Simulation summary

Task: estimate the r2SCAN result for AlGa4RhY in P4/mmm.
Answer: cell volume per atom 17.9 Å³ per atom

Q: What does r2SCAN+rVV10 give for CsTlGeTe3 in P-1?
A: The normalized first moment of the occupied Ge 4s projected density of states about the VBM is -9.04 eV, the occupation n_4p per Ge atom is 2.5, the occupation n_5s per Te atom is 1.8, the normalized first moment of the occupied Te 5s projected density of states about the VBM is -10.27 eV, the occupation n_5p per Te atom is 4.4 and the normalized first moment of the occupied Te 5p projected density of states about the VBM is -1.63 eV.

Task: estimate the HSE06 result for CoNaCl4 in P-1.
Answer: theoretical band gap 2.31 eV

Q: What does r2SCAN give for Nb2Zr in P6_3/mmc?
A: The interband imaginary permittivity ε″ at 3 eV is 19 and the interband imaginary permittivity ε″ at 5 eV is 12.

Task: estimate the r2SCAN+U result for Fe2NaO3 in P2_1/m.
Answer: energy above hull (E_hull) 15 meV atom⁻¹ and mass per unit volume 4.78 g/cm^3

Task: estimate the r2SCAN result for PtZn3Sm4Ba4O15 in P6_3mc.
Answer: average atomic basin volume of barium from Bader analysis 22.7 Å^3, average atomic basin volume of samarium from Bader analysis 15.0 Å^3, average atomic basin volume of zinc from Bader analysis 10.6 Å^3, average atomic basin volume of platinum from Bader analysis 11.6 Å^3 and average atomic basin volume of oxygen from Bader analysis 13.5 Å^3

Q: What does r2SCAN give for Au5PdSr6 in Cmmm?
A: The small-sphere absorption in water over the 400–700 nm range is 33 μm²/μm³ and the small-sphere absorption in water over the 700–1350 nm range is 14 μm²/μm³.

Q: What does r2SCAN give for AlZn4Cu3La2 in P-4m2?
A: The E_form is -0.29 eV atom⁻¹.

Q: What does r2SCAN give for YPtCuSi2 in I-4m2?
A: The intraband plasma frequency is 5.29 eV, the √⟨v_F²⟩ is 7.45 ×10⁵ m/s, the ρ·λ is 13.4 ×10⁻¹⁶ Ω m², the plasma frequency along the direction where it is lowest is 4.81 eV, the maximum plasma frequency is 6.13 eV and the best-axis ρλ is 10.0 ×10⁻¹⁶ Ω m².

Q: What does r2SCAN+rVV10 give for Tl5FrBr6 in C2/m?
A: The theoretical E_g^dir is 2.93 eV, the theoretical E_g (with SOC) is 2.61 eV and the theoretical direct gap E_g,dir with spin-orbit coupling included is 2.66 eV.

Q: What does r2SCAN give for MgRu2Sn2 in P4/mbm?
A: The modulus of elasticity in shear is 50.9 GPa, the elastic modulus is 137 GPa, the Poisson ratio (ν) is 0.34, the mass per unit volume is 8.65 g/cm^3, the K is 146 GPa and the universal anisotropic index is 1.2.

Q: What does r2SCAN give for BiMgO5As in P-1?
A: The Mg NQCC (absolute value) is 4.11 MHz, the highest-frequency Mg NQR line is 1.23 MHz, the As-site V_zz is -3.45 ×10²¹ V/m², the As-site field-gradient asymmetry parameter is 0.50, the As NQCC (absolute value) is 26.0 MHz and the highest-frequency As NQR line is 13.5 MHz.

Task: estimate the r2SCAN+rVV10 result for Bi3Mg4K in P4/mmm.
Answer: theoretical E_g^dir 0.90 eV and theoretical E_g (with SOC) 0.23 eV

Q: What does r2SCAN+rVV10 give for TlBa5I4 in I4/m?
A: The Tl-site V_zz is 9.81 ×10²¹ V/m², the Tl-site field-gradient asymmetry parameter is 0.00, the I-site V_zz is -2.69 ×10²¹ V/m², the I-site field-gradient asymmetry parameter is 0.92, the I NQCC (absolute value) is 44.7 MHz and the highest-frequency I NQR line is 12.0 MHz.

Task: estimate the r2SCAN result for InPdSr in Pbcm.
Answer: Pd NQCC (absolute value) 138 MHz, highest-frequency Pd NQR line 41.3 MHz, In-site V_zz -8.19 ×10²¹ V/m², In-site field-gradient asymmetry parameter 0.30, In NQCC (absolute value) 153 MHz and highest-frequency In NQR line 25.3 MHz

Task: estimate the r2SCAN+rVV10 result for Bi2La4Sb in I-42d.
Answer: magnetic moment on the lanthanum atom 0.22 μ_B